Simulation summary

indium phosphide, Mn dopant on an In site, defect charge -1, electron spin 5/2, local symmetry close to T$_d$ / hybrid DFT (HSE06) / total indium spin population 0.15 electrons / total manganese spin population 4.70 electrons / total phosphorus spin population 0.15 electrons